formula & space group & system & functional & remark & result \\
\hline
LiAgIrF$_{6}$ & C2/c, No. 15 & - & r²SCAN & - & asymmetry parameter η of the Li EFG tensor 0.68 \\
a-Si$_{40}$N$_{40}$O$_{20}$ & - & F atom occupying a N site, site average & HSE06 & this method missed its lab check in oxides; a learned potential made the glass; only 2 of 6 sites gave a value & unrelaxed charge transition level from E$_{VBM}$, -1 → 0 in the -1 geometry 2.41 eV; E$_{C}$ − E$_{t}$, vertical transition -1 → 0 2.47 eV \\
Ti$_{4}$CoCu & P4/mmm, No. 123 & - & r²SCAN with spin–orbit coupling & - & magnetocrystalline anisotropy constant -0.024 MJ/m³; magnetic anisotropy energy (MAE) -0.014 meV per magnetic atom \\
Na$_{2}$ZnMn$_{2}$O$_{6}$ & C2/m, No. 12 & - & r²SCAN with spin–orbit coupling & - & m$_{orb}$(Mn) for M ∥ [103] -0.014 Bohr magnetons; μ$_{orb}$ of Mn (spins ∥ b) -0.012 Bohr magnetons \\
F$\bar{4}$3m boron nitride (100) grown on P$\bar{4}$2$_{1}$m AgYTe$_{2}$(001) & - & - & r²SCAN+rVV10 & - & minimum interfacial distance 2.27 Å \\
LaAu$_{4}$Ge$_{2}$ & P4$_{2}$/mnm, No. 136 & - & r²SCAN & - & absolute value of the nuclear quadrupole coupling constant of gold 48.3 MHz; Au NQR frequency ν$_{NQR}$ (highest line) 27.5 MHz \\
PdIrO$_{4}$ & I4$_{1}$md, No. 109 & - & r²SCAN & - & principal EFG component V$_{zz}$ at the Ir site -20.3 ×10²¹ V/m²; asymmetry parameter η of the Ir EFG tensor 0.64; absolute value of the nuclear quadrupole coupling constant of iridium 400 MHz; Ir NQR frequency ν$_{NQR}$ (highest line) 214 MHz \\
LaHO & P4/nmm & electrons & HSE06 with spin–orbit coupling & - & highest power factor normalised by the relaxation time at 600 K 15 ×10¹⁰ W/(m K² s); highest power factor normalised by the relaxation time at 900 K 30 ×10¹⁰ W/(m K² s) \\
orthorhombic La$_{2}$TiO$_{5}$ & - & Al atom occupying a Ti lattice site, at the defect's most favorable μ limit & r²SCAN with HSE06 band edges & - & defect formation energy E^f for a mid-gap Fermi level 0.19 eV \\
Au$_{2}$ZnGa$_{8}$ & C2/m, No. 12 & - & r²SCAN & - & principal EFG component V$_{zz}$ at the Au site 15.7 ×10²¹ V/m²; asymmetry parameter η of the Au EFG tensor 0.96; absolute value of the nuclear quadrupole coupling constant of gold 207 MHz; Au NQR frequency ν$_{NQR}$ (highest line) 119 MHz \\
Y$_{3}$CuGeSe$_{7}$ & P6$_{3}$, No. 173 & - & r²SCAN with spin–orbit coupling & - & Seebeck coefficient α at 600 K without doping -493 uV/K \\
Rb2RhF8 & C2/m & - & r²SCAN & - & saturation magnetisation μ_0M_s 0.053 T \\